compound  symmetry  case  theory  E_form [eV]
LaTiO₃ (lanthanum titanium trioxide)  R3̄c  neutral point defect V_O, 30-atom supercell, elemental reference states  DFT-r2SCAN  6.06